Computed values

* monoclinic HfO2 (P21/c), Na on Hf's site, net spin 1 μB at charge 0 and 0 μB at charge -1, in a metastable form at charge -1: HSE06 mass-weighted displacement ΔQ between the charge states (0/-1) 5.06 amu^½ Å, largest displacement of an atom between the charge states (0/-1) 0.70 Å